Q: What does PBEsol with the coupling to phonons give for cubic TaNb₃C₄ (Pm-3m, No. 221)?
A: The Sommerfeld coefficient γ is 11.61 mJ/(mol K²).

Task: estimate the r²SCAN+rVV10 result for Cu3Sn (P63/mmc).
Answer: magnetic moment 0.00 μB per atom

Q: What does r²SCAN+rVV10 give for trigonal MgPdO₃ (0001) (P-31c, No. 163)?
A: The ionization energy is 7.94 eV.

Q: What does DFT-r2SCAN give for orthorhombic Y₅Ge₁₃ (Cmme, No. 67)?
A: The density is 6.14 g/cm³, the energy above competing phases is 59 meV/atom, the cohesive energy is 4.46 eV/atom and the states at Fermi level is 0.25 per eV per atom.

Q: What does r²SCAN+rVV10 give for the (001) surface of ZnAlNOF6 (C2/m)?
A: The surface energy is 0.52 J/m².

Q: What does r²SCAN+U give for monoclinic BaCu₂O₄ (C2/m, No. 12)?
A: The mean linear thermal expansion at 300 K in the full quasi-harmonic approximation by r2SCAN+U is 12.3 10⁻⁶/K, the share of the positive part of the expansion at 300 K that modes with a negative Grüneisen parameter cancel, by r2SCAN+U is 0.00 %, the lowest thermal expansion in any direction at 300 K by r2SCAN+U is 0.5 10⁻⁶/K and the highest thermal expansion in any direction at 300 K by r2SCAN+U is 21.5 10⁻⁶/K.

Q: What does BSE on r²SCAN give for orthorhombic SOF₂ (P2₁2₁2₁, No. 19)?
A: The linear dichroism of the S K edge is 1.58 Mb and the depth of the S K edge's first peak under the conduction band by the Bethe-Salpeter equation is 6.9 eV.

Q: What does r²SCAN+rVV10 give for the (110) surface of monoclinic Nd₂O₂(SO₄) (C2/c, No. 15)?
A: The surface energy is 1.09 J/m².